Calculated properties

cubic ZrC (zirconium monocarbide) (Fm-3m), sheared along [11-2] on (111), cell otherwise free to relax
functional: r2SCAN meta-GGA
remark: past the first instability in r2SCAN
d(Zr–C) of the most stretched bond at shear strain γ = 38.5%: 2.690 Å
d(Zr–C) of the most stretched bond at shear strain γ = 42%: 2.731 Å
d(Zr–C) of the most stretched bond at shear strain γ = 45.5%: 2.773 Å
d(Zr–C) of the most stretched bond at shear strain γ = 49%: 2.817 Å
d(Zr–C) of the most stretched bond at shear strain γ = 52.5%: 2.861 Å